First-principles data

amorphous In2O3, O atom (bonded to 3 In; 3.70 Å from the defect) at an O vacancy holding one H (charge +1; as H on metal; the missing O was bonded to 4 In; nearest metals In at 2.3 Å, In at 2.4 Å, In at 2.5 Å, In at 2.6 Å and In at 3.5 Å) | LAK on r2SCAN geometries (remark: such values missed their lab check; a learned potential made the glass) | ¹⁷O C_Q: 4.38 MHz
isolated Mn(ads) at step B (triangular microfacet) of Pd(111) | transition-state theory on PBEsol (remark: the same calculation in r2SCAN+rVV10 missed its lab check on barriers) | terrace diffusion hop rate per path at 25 °C: 3.6e+10 s⁻¹ | terrace diffusion hop rate per path at 100 °C: 8.3e+10 s⁻¹